amorphous SiO2 surface with an OH density of 4.1 nm⁻², reaction [C7H17NO2Si]H* + HfCl4 → [C7H17NO2Si]HfCl3* + HCl at a full inhibitor layer of (3-aminopropyl)triethoxysilane (bound by APTES + H* → SiC7H18NO2* + C2H6O; 1.4 per nm²), less one molecule per cell,, 10 Pa gas pressure, 1.45 nm² cell
functional: transition-state theory on r²SCAN+rVV10
remark: not checked against measurements; no saddle was found; one patch of a glass that a learned potential made; the products lie above the transition state; the slab has a lower form; with estimated vibrations
log10(net TOF / s⁻¹) at 150 °C, without competing reactions: -15.5
log10(net TOF / s⁻¹) at 250 °C, without competing reactions: -10.1
log10(net TOF / s⁻¹) at 350 °C, without competing reactions: -6.4